compound	space group	functional	result
Cs2NpPuSe4 (cesium neptunium plutonium selenide)	P2/m, No. 10	r2SCAN+rVV10	m_h* (∥ b) 0.35 m_e; m_h at 8° to the (100) plane normal 3.0 m_e; hole effective mass at 8 degrees from the crystallographic c direction 14 m_e
Ti-Ru-Ir compound Ti4RuIr3	Fmmm, No. 69	DFT-r2SCAN	C44 79.3 GPa; C55 75.4 GPa; C66 85.9 GPa
Sc-Ag-Al compound ScAgAl	P63/mmc, No. 194	DFT-r2SCAN	Ag–Al nearest-neighbor distance 2.60 Å; Sc–Ag nearest-neighbor distance 3.05 Å
Ti-Fe-Rh compound Ti5FeRh4	P4/mmm, No. 123	DFT-r2SCAN	atomic volume 14.5 Å3/atom
Y2ZrP3	I4/mmm	DFT-r2SCAN	ħω_p 4.31 eV; Fermi velocity v_F (rms) 7.79 ×10⁵ m/s; interconnect figure of merit ρλ 20.9 ×10⁻¹⁶ Ω m²; minimum unscreened plasma frequency 4.28 eV; Drude plasma energy (maximum over directions) 4.38 eV; resistivity–mean free path product along the best axis 20.8 ×10⁻¹⁶ Ω m²
Y3C2 (yttrium carbide)	R-3c, No. 167	DFT-r2SCAN	bare conduction-electron plasma energy E_p 1.89 eV; smallest principal Drude plasma energy ħω_p 1.13 eV; lowest plasmon energy 11.42 eV; solar absorptance at zero transmittance 60 %; visible transmittance T_vis at a film thickness of 10 nm 38 %; hyperbolic bandwidth 0.03 eV
Ba2CuO2I	P21/m	r2SCAN+rVV10	Cu–O nearest-neighbor distance 1.77 Å; Ba–O nearest-neighbor distance 2.51 Å; Ba–I nearest-neighbor distance 3.64 Å
V3Sn2Cr3Li4O16	P1, No. 1	DFT-HSE06	calculated smallest direct band-gap energy E_g,dir 2.14 eV; calculated electronic band gap E_g with SOC included 2.11 eV